| crystal | system | functional | remark | result |
|---|---|---|---|---|
| Cl-terminated Si(001)-2×1 (except at the reaction site) | reaction SiF4(g) → SiF3* + F* (dissociative adsorption) at the two atoms of one dimer (bare Si and bare Si), cell area 2.36 nm² | transition-state theory on r2SCAN+rVV10 | this method missed its lab check on barriers | log10 of the rate constant of crossing the barrier in s⁻¹ (from the adsorbed state, 800 °C) 9.4 |
| low-cristobalite SiO2(101) carrying 4.9 single (Q³) SiOH groups per 100 Å² | reaction O-H* + GeMe4 → O-GeMe3* + CH4 (first ligand exchange), cell area 1.63 nm² | transition-state theory on rev-vdW-DF2//r2SCAN+rVV10 | r2SCAN+rVV10 missed its lab check on barriers | log10 of the rate constant of crossing the barrier in s⁻¹ (from the adsorbed state, 300 °C) -1.1; log10 of the rate constant of crossing the barrier in s⁻¹ (from the adsorbed state, 400 °C) 0.7 |
| H-terminated Si(001)-(2×1) with one monolayer of Ge on top, bare only at the reaction site | reaction SiHCl* → Si* + HCl(g) (elimination from an adsorbed fragment; the group's Cl leaves with one of its own H atoms) bridging the two atoms of one dimer (Ge and Ge), 2.36 nm² supercell | transition-state theory on HSE06-D3(BJ)//r2SCAN+rVV10 with a CCSD(T) cluster correction | not checked against measurements | log10 of the rate constant of crossing the barrier in s⁻¹ (400 °C) -6.6; log10 of the rate constant of crossing the barrier in s⁻¹ (600 °C) -1.9; log10 of the rate constant of crossing the barrier in s⁻¹ (800 °C) 1.1; log10 of the rate constant of crossing the barrier in s⁻¹ (1000 °C) 3.1 |